Simulation summary

Crystal  Space group  Method  Electron effective mass [m_e]
MgZn5STe5  No. 156  rev-vdW-DF2  0.14
Sn3GeSi2N8  No. 6  PBE+D3  0.24